Calculated properties

clean TiN(100) versus amorphous SiO2 with a surface OH density of 4.1 per nm², initial uptake of RuO4 after the inhibitor CF3COOH (100 Pa; a full layer wherever it stays), 10 Pa precursor partial pressure by transition-state theory on r2SCAN+rVV10 (no better than guessing on published processes) (remark: this method missed its lab check on sticking probabilities; first steps on ideal surfaces, not a film's selectivity; one patch of a glass that a learned potential made; the limits are for a further step that takes 1 s or no time; the slab has a lower form; this approach missed its lab check on selectivity; uptake on TiN(100) is rough) -> lower bound on log10 of the TiN(100):SiO2 uptake-rate ratio at 150 °C -7.0, lower bound on log10 of the TiN(100):SiO2 uptake-rate ratio at 250 °C -5.7, log10 of the TiN(100)/SiO2 uptake rate ratio, upper limit, at 150 °C 5.1, log10 of the TiN(100)/SiO2 uptake rate ratio, upper limit, at 250 °C 6.4